DFT results

Crystal & System & Method & Remark & Result \\
\hline
m-hafnia & complex formed by Ba at the Hf position and a Li interstitial defect, charge 0, spin 1/2, about C1 symmetry, nucleus: Hf with 7 O at 1.96 to 2.30 Å, 2.3 Å from the atom with the most spin & PBEsol on HSE06 geometries & this charge is never the stable one; the isotropic part lacks core polarization & isotropic component of the ¹⁷⁷Hf hyperfine tensor -12.7 MHz; ¹⁷⁷Hf dipolar HFC A$_{dip}$ (A∥ = A$_{iso}$ + 2A_dip) -0.46 MHz \\
low-cristobalite SiO$_{2}$(101) (single-silanol coverage: 4.9 nm⁻²) & band of the O-H stretch of hydrogen-bonded OH bonded to Si (one mode per cell) at the reacting site before the step B-O-H* + Hf(NMe2)4 → B-O-Hf(NMe2)3* + HNMe2 (earlier: BCl3 binds at O-H and loses Cl as HCl, then H2O replaces the grafted group's Cl with OH, releasing HCl (twice)), 1.6 nm² cell & r²SCAN+rVV10 & such values missed their lab check in r2SCAN+rVV10 & harmonic frequency ω 3595 cm⁻¹; harmonic vibrational frequency upon H-to-D isotopic substitution 2621 cm⁻¹ \\